Calculated properties

amorphous In-Zn mixed oxide with a molar In-to-Zn ratio of 1:5, O atom (bonded to 4 Zn; 1.69 Å from the defect) at an O vacancy (charge +2; the missing O was bonded to 1 In and 3 Zn; nearest metals Zn at 1.7 Å, Zn at 1.9 Å, Zn at 2.5 Å, In at 2.7 Å and Zn at 3.3 Å) by HSE06 on r2SCAN geometries (remark: such values missed their lab check; a learned potential made the glass; includes a lasting rearrangement of the glass) => ¹⁷O quadrupole coupling constant (C_Q) -3.12 MHz
4H-SiC in P6_3mc, vanadium substituting for Si, 4H polytype, charge 0, spin 1/2, on the quasi-cubic site of Si, about Cs symmetry, nucleus: Si with 4 C at 1.87 to 1.89 Å, 3.09 Å from the atom with the most spin, mean of 2 alike, the lower in isotropic coupling's size of 2 such by HSE06 hybrid DFT (remark: the isotropic part lacks core polarization) => eigenvalue of A(²⁹Si) closest to zero -1.14 MHz, intermediate-magnitude principal value of the ²⁹Si hyperfine tensor -1.73 MHz, ²⁹Si principal hyperfine coupling constant of largest magnitude -2.69 MHz
wurtzite GaN in P63mc, B on Ga's site next to Li on Ga's site, net spin 1 μB at charge +1 and 0 μB at charge 0, in a metastable form at charge 0 by HSE06 hybrid DFT (remark: the same atoms are lower as another defect; such values missed their lab check) => E_rel (q = +1, from the q = 0 geometry) 1.22 eV, HR factor, q = +1, starting at the q = 0 geometry 46, effective phonon frequency ħΩ for charge state +1 in the +1/0 configuration coordinate diagram 24 meV, E_rel (q = 0, from the q = +1 geometry) 1.13 eV, HR factor, q = 0, starting at the q = +1 geometry 35, effective phonon frequency ħΩ for charge state 0 in the +1/0 configuration coordinate diagram 29 meV
α-quartz SiO2(10-10) with 7.6 vicinal silanols per nm², ordered monolayer of the aminosilane C14H16F17NSi (O-H* + R-SiMe2(NMe2) → O-SiMe2R* + HNMe2, R = 1H,1H,2H,2H-perfluorodecyl), 2.55 molecules per nm², 2 per cell by rev-vdW-DF2 (remark: this kind of calculation missed its lab check; such changes were mostly too negative) => Φ_coated − Φ_uncoated (step in E_vac at zero band bending) 0.15 eV
amorphous In-Ga-Zn oxide (In:Ga:Zn = 2:1:2), O atom (bonded to 1 In, 1 Ga and 1 Zn; 2.65 Å from the defect) at an O vacancy with one H 2.3 Å away (charge -1; as H on metal; the missing O was bonded to 2 In and 1 Zn; the metals nearest to the vacant site are In at 1.6 Å, In at 1.8 Å, Zn at 2.3 Å, Zn at 2.8 Å and Zn at 3.3 Å) by LAK on r2SCAN geometries (remark: such values missed their lab check; a learned potential made the glass; metals trap two of the electrons, and in HSE06 such forms are almost never as stable as charge +1) => ¹⁷O quadrupole coupling constant (C_Q) 4.07 MHz
HfO2, primary knock-on oxygen atom, monoclinic baddeleyite structure, axes a < b < c, β = 99°, bonded to 4 Hf, 192-atom cell at 0 K, kicked about 3° off [100], 61° from pointing at a bonded neighbour, on a line that passes 1.1 Å from the O atom 2.8 Å ahead, one trajectory after a recoil of 42.8 eV by r2SCAN molecular dynamics => time at which the potential energy reaches its maximum 82.7 fs, distance between the recoiling atom and its original site at the time of maximum PE 6.41 angstrom, minimum Hf–Hf distance reached in the cell 2.82 angstrom, minimum Hf–O pair separation r_min attained in the simulation box 1.42 angstrom, minimum O–O distance reached in the cell 1.22 angstrom
OH adlayer on the Al-terminated Ni2Al3 (10-11) facet, 1.21 nm² cell by optB88-vdW//rev-vdW-DF2 (remark: not checked against measurements) => average formation energy per adsorbate with respect to H2O and H2 gases, 0.8 adsorbates/nm² -1.93 eV, average formation energy per adsorbate with respect to H2O and H2 gases, 4.1 adsorbates/nm² -1.82 eV, average formation energy per adsorbate with respect to H2O and H2 gases, 5.8 adsorbates/nm² -1.78 eV, average formation energy per adsorbate with respect to H2O and H2 gases, 9.9 adsorbates/nm² -1.76 eV
amorphous oxide with a metal composition of In:Ga:Zn = 1:3:2, Ga atom (bonded to 4 O; 3.42 Å from the defect) at interstitial H (charge -1; as a hydroxyl; nearest metals Ga at 2.4 Å, Ga at 2.7 Å, Ga at 2.7 Å, Zn at 2.7 Å and Zn at 2.7 Å) by r2SCAN meta-GGA (remark: not checked against measurements; a learned potential made the glass; metals trap two of the electrons, and in HSE06 such forms are almost never as stable as charge +1; includes a lasting rearrangement of the glass; without the cell's charged background, about 0.2 eV higher per unit of positive charge; with the core hole its sign may differ) => initial-state contribution to the Ga 1s binding energy shift from the average over Ga atoms in the defect-free film 0.25 eV, Ga 1s binding energy shift in the initial-state approximation, relative to the same atom without the defect -0.30 eV
monoclinic ZrO2 in P21/c, N on O's site next to Y on Zr's site, charge -1, spin 1/2, on the O site with 4 Zr at a mean 2.21 Å, about C1 symmetry, nucleus: Zr with 6 O at 2.07 to 2.25 Å and 1 N at 2.25 Å, 2.25 Å from the atom with the most spin by HSE06 hybrid DFT (remark: this charge is never the stable one; the isotropic part lacks core polarization) => b(⁹¹Zr) (axial hf coupling, A∥ = a + 2b) 0.74 MHz
aqueous-phase reaction between Si(NH2)3(SiH3) and H2O forming Si(OH)(NH2)3 and SiH4, undissociated molecules at 1 mol/L in pure water, no explicit solvent by LC-ωPBE-D3(BJ)/SMD//B3LYP-D4 (remark: checked against only a few measurements) => ΔG at 25 °C -113.8 kJ/mol
the product complex of the gas-phase silylation InCl3 + Si2Cl6 → In(SiCl3)Cl2 + SiCl4, singlet by ωB97X-D3(BJ) => r(Si–Cl) for the bond made in the reaction 2.06 angstrom, Mayer bond order of the Si–Cl bond formed in the reaction 1.08
gaseous SiCl3(OPh), name: trichloro(phenoxy)silane by G0W0@ωB97X-D3(BJ)//ωB97X-D3(BJ) => BE of occupied level 7 (levels counted from the highest, degeneracies grouped) 12.9 eV, BE of occupied level 8 (levels counted from the highest, degeneracies grouped) 12.9 eV, BE of occupied level 9 (levels counted from the highest, degeneracies grouped) 12.9 eV, BE of occupied level 10 (levels counted from the highest, degeneracies grouped) 13.2 eV, BE of occupied level 11 (levels counted from the highest, degeneracies grouped) 13.2 eV, BE of occupied level 12 (levels counted from the highest, degeneracies grouped) 14.4 eV
a shorted capacitor of polar (Pca21) Hf0.5Zr0.5O2 (001) between N-ended TiN(111) electrodes, 8 cation planes thick, ordered alloy, rock-salt TiN strained to fit the film, abrupt single-domain model, polarization counted from cubic fluorite, with 1/2 O added for each outermost cation at its top interface, polarized away from the top interface by r2SCAN+rVV10 (remark: not checked against measurements; an electrode reconstructed; an electrode reconstructed in the reference capacitor) => top-contact Schottky barrier for electrons minus that of the stoichiometric contact 0.46 eV
interstitial hydrogen near the interface between amorphous La2O3 and the underlying amorphous HfO2, 0.7 Å into the amorphous La2O3 from interface 1, bonded to 1 O at charge +1, bonded to 1 Hf + 2 La at charge -1 by HSE06 hybrid DFT (remark: one site in one model; its depth differs with its charge) => total spin moment in charge state +1 0.00 μ_B, closest-neighbor bond length of the H atom, to O, charge state +1 0.995 angstrom, Q(H) from IAO analysis, charge state +1 0.35 e
wurtzite ZnO in P6_3mc, Na–N complex (Na_Zn–N_O), charge +2, spin 1, about C1 symmetry, nucleus: O with 4 Zn at 1.93 to 1.98 Å, 3.15 Å from the atom with the most spin by HSE06 hybrid DFT => ¹⁷O Fermi contact term -3.70 MHz, ¹⁷O anisotropic HFCC A_aniso (A∥ = A_iso + 2A_aniso) -1.47 MHz, electric quadrupole interaction constant eQV_zz/h of O-17 -0.52 MHz, asymmetry parameter of the electric-field-gradient (EFG) tensor 0.11, Voronoi atomic spin population ρ 0.015 electrons, integrated s spin density inside the atomic PAW sphere 0.001 electrons
surface reaction HCHO_ads → CH2_ads + O_ads on Ru(0001) with 9.8 × 10¹⁴ cm⁻² of preadsorbed CO, 1.02 nm² cell by rev-vdW-DF2 (remark: this method missed its lab check on clean surfaces' barriers; any barrier to entering the layer is left out) => ETS relative to the gas-phase reactant -0.10 eV
O vacancy in the vicinity of the a-InGa3Zn2O8/a-Al2O3 interface, 2.3 Å into the amorphous InGa3Zn2O8 from interface 2, total charge 0, reaction: the O vacancy + H2 → 2 H on its cations by r2SCAN+rVV10 (remark: one path at one site in one model; only one step of a longer route, starting from an intermediate; not checked against measurements) => energy change from the isolated neutral site and gaseous H2 to the initial state 0.76 eV, transition-state energy relative to the isolated neutral site and gas-phase H2 1.20 eV
zinc-blende GeSi, Ir substituting for Ge (Ir_Ge), ordered model, neutral, 1 unpaired electron, 1e20 defects/cm³ by r2SCAN + T-matrix and Boltzmann transport (remark: this method missed its lab check; leaves out scattering by the defect's spin or reorientation; the real, disordered material conducts heat much less well) => thermal conductivity (lattice part, 200 K) 40.5 W m⁻¹ K⁻¹, thermal conductivity (lattice part, 400 K) 26.3 W m⁻¹ K⁻¹, thermal conductivity (lattice part, 600 K) 20.7 W m⁻¹ K⁻¹
bare Re(0001), reaction N2H4 → NHNH2* + H* (dissociative adsorption), 1.05 nm² cell by rev-vdW-DF2//r2SCAN+rVV10 (remark: not checked against measurements) => precursor-state adsorption energy before reaction (negative = bound) -1.55 eV, product energy referenced to the separated reactants -2.60 eV
aqueous oxidation of the Si-C bond in Si(OH)2F-CH2SiH3, a cluster model of SiC or SiCO, by the HO2⁻ anion, 3 further explicit waters, etchant at 1 mol/L, multistep oxidation by DLPNO-CCSD(T)/CBS//B3LYP-D4 plus ωB97M-V/SMD solvation (remark: this method missed its lab check; the change with temperature is unreliable) => log10 of the Eyring rate constant per bond (s⁻¹) at 80 °C and 1 M etchant -2.4
W in Im-3m, ordered Hf-for-W substitution (1 per 16 W sites), neutral W15Hf cell of symmetry Pm-3m, in tension along [100], other stresses relaxed by DFT (PBEsol) => true axial stress σt under 1% tensile strain 4.16 GPa, true axial stress σt under 2.5% tensile strain 9.87 GPa, true axial stress σt under 5% tensile strain 17.4 GPa, true axial stress σt under 7.5% tensile strain 22.8 GPa, true axial stress σt under 10% tensile strain 26.7 GPa, true axial stress σt under 12.5% tensile strain 28.9 GPa
out-diffusion of B at the C54-TiSi2(131) surface terminated by both Si and Ti, axes a < b < c, 1.4 B atoms/nm², from its most stable site up to 2.15 Å deep to that on the surface by r2SCAN+rVV10 + harmonic transition-state theory on rescaled rev-vdW-DF2 geometries and vibrations (remark: not checked against measurements; the saddle leads to a state with a displaced host atom) => lg(k/s⁻¹) at 200 °C 4.1, lg(k/s⁻¹) at 300 °C 5.7, lg(k/s⁻¹) at 400 °C 6.8
Ti3SiC2 in P6_3/mmc, O bound to the Si vacancy, O next to 3 Ti by r2SCAN+rVV10 on rescaled r2SCAN geometries (remark: not checked against measurements; the lowest interstitial has a host atom off its site, which may take a high barrier to reach) => binding energy of interstitial oxygen to the vacancy excluding ZPE (positive for attraction) 1.35 eV, vacancy trap binding energy for the oxygen interstitial (attraction positive, r2SCAN ZPVE included) 1.35 eV
Si-I, S–As complex (S_Si–As_Si), charge 0, spin 1/2, about Cs symmetry, nucleus: Si with 1 S at 2.30 Å and 3 Si at 2.33 to 2.35 Å, with the most spin, mean of 2 alike by HSE06 hybrid DFT (remark: the cell is far too small for this state; the isotropic part lacks core polarization) => eigenvalue of A(²⁹Si) closest to zero -24.4 MHz, intermediate-magnitude principal value of the ²⁹Si hyperfine tensor -24.7 MHz, ²⁹Si principal hyperfine coupling constant of largest magnitude -53.1 MHz